r²SCAN run on BaRuRhAs2 (I-4m2, No. 119) finished: Ba 5d contribution to N(E_F) in states per eV per Ba atom = 0.54, Ru 4d contribution to N(E_F) in states per eV per Ru atom = 0.51, Rh 4d contribution to N(E_F) in states per eV per Rh atom = 0.30, As 4s contribution to N(E_F) in states per eV per As atom = 0.022, As 4p contribution to N(E_F) in states per eV per As atom = 0.23